DFT results

- melt-quenched amorphous InGaZnO4 (quench rate 3 K/ps), Ga atom (with a share of the trapped electrons; neighbours O at 1.82, 1.84 and 1.86 Å; nearest metal Ga at 2.37 Å; 1.73 Å from the defect) at an O vacancy (charge 0; the missing O was bonded to 3 Ga; nearest metals Ga at 1.7 Å, Ga at 1.9 Å, Ga at 2.4 Å, Ga at 2.8 Å and Zn at 3.3 Å): r²SCAN (remark: not checked against measurements; a learned potential made the glass; with the core hole its sign may differ) ΔE_B(Ga 1s, initial state) with respect to the pristine-film Ga average -0.20 eV, Ga 1s binding energy shift in the initial-state approximation, relative to the same atom without the defect -0.26 eV